Simulation summary

Within HSE06, Ca$_{2}$O$_{8}$Pt$_{3}$ (R-3m) is found to have a computed smallest direct band-gap energy E$_{g}$,dir of 3.07 eV.
Ba$_{2}$MgO$_{3}$ (Fddd) was studied in HSE06, where its computed smallest direct band-gap energy E$_{g}$,dir equals 3.67 eV.
Within HSE06, AlGeRe (P4/nmm) is found to have a computed smallest direct band-gap energy E$_{g}$,dir of 1.38 eV.
BeHg$_{2}$Te$_{3}$ (Imm2) was studied in HSE06, where its computed smallest direct band-gap energy E$_{g}$,dir equals 0.93 eV.
Within HSE06, Al$_{2}$GeMgN$_{4}$ (I-42m) is found to have a computed smallest direct band-gap energy E$_{g}$,dir of 4.71 eV and a computed E$_{g}$ (with SOC) of 4.70 eV.
BaN$_{2}$O$_{2}$Si$_{2}$ (Pbcn) was studied in HSE06, where its computed smallest direct band-gap energy E$_{g}$,dir equals 4.46 eV.
Measurements on Y2S3 (P21/m) find a band gap of 2.58 eV (monoclinic). δ-yttrium(III) sulfide was studied in HSE06, where its computed smallest direct band-gap energy E$_{g}$,dir equals 2.35 eV.
Within HSE06, trigonal yttrium oxysulphide is found to have a computed smallest direct band-gap energy E$_{g}$,dir of 4.39 eV.
MgZnSe2 (P-4m2) was studied in HSE06, where its computed smallest direct band-gap energy E$_{g}$,dir equals 2.94 eV.
BaS$_{4}$Sn$_{3}$ (R-3m) was studied in HSE06, where its computed smallest direct band-gap energy E$_{g}$,dir equals 0.62 eV.
NaLiCdO2 (P3m1) was studied in HSE06, where its computed smallest direct band-gap energy E$_{g}$,dir equals 2.44 eV.
HgMgTe$_{2}$ (I-42d) was studied in HSE06, where its computed smallest direct band-gap energy E$_{g}$,dir equals 1.57 eV.
lead dioxide (I-42d) was studied in HSE06, where its computed smallest direct band-gap energy E$_{g}$,dir equals 1.79 eV.
Within HSE06, BaCaMgP$_{2}$ (Cmc2$_{1}$) is found to have a computed smallest direct band-gap energy E$_{g}$,dir of 1.59 eV.
LuO$_{6}$V$_{2}$ (C2/m) was studied in HSE06, where its computed smallest direct band-gap energy E$_{g}$,dir equals 2.52 eV, its mass density equals 5.79 g/cm^3 and its energy above the convex hull of competing phases equals 86 meV atom⁻¹.
Within HSE06, NaBaAlH6 (Pnma) is found to have a computed smallest direct band-gap energy E$_{g}$,dir of 3.64 eV.
ilmenite-type ZnGeO3 (R-3) was studied in HSE06, where its computed smallest direct band-gap energy E$_{g}$,dir equals 4.61 eV and its computed E$_{g}$ (with SOC) equals 4.42 eV.
C$_{2}$FeN$_{2}$Sr$_{2}$ (Ibam) was studied in HSE06, where its computed smallest direct band-gap energy E$_{g}$,dir equals 1.61 eV and its computed E$_{g}$ (with SOC) equals 1.46 eV.
potassium gallium hydride (Pnma) was studied in HSE06, where its computed smallest direct band-gap energy E$_{g}$,dir equals 6.35 eV.
When Cu2Mn3O8 (C2/m) is measured, the density is 5.23 g/cm³ (monoclinic, single crystal, directly measured density, not X-ray). Cu$_{2}$Mn$_{3}$O$_{8}$ (C2/m) was studied in HSE06, where its computed smallest direct band-gap energy E$_{g}$,dir equals 2.76 eV, its mass density equals 5.34 g/cm^3 and its energy above the convex hull of competing phases equals -8 meV atom⁻¹.
NaAsTe2 (C2/c) was studied in HSE06, where its computed smallest direct band-gap energy E$_{g}$,dir equals 1.18 eV and its computed E$_{g}$ (with SOC) equals 1.01 eV.
Within HSE06, CaLa$_{2}$Se$_{4}$ (I-42d) is found to have a computed smallest direct band-gap energy E$_{g}$,dir of 2.61 eV, a mass density of 5.71 g/cm^3 and an energy above the convex hull of competing phases of 12 meV atom⁻¹.
Within HSE06, FeO$_{5}$SbSr (C2/c) is found to have a computed smallest direct band-gap energy E$_{g}$,dir of 4.00 eV, a mass density of 5.21 g/cm^3 and an energy above the convex hull of competing phases of -1 meV atom⁻¹.
GaNiS$_{7}$Y$_{3}$ (P6$_{3}$) was studied in HSE06, where its computed smallest direct band-gap energy E$_{g}$,dir equals 2.95 eV.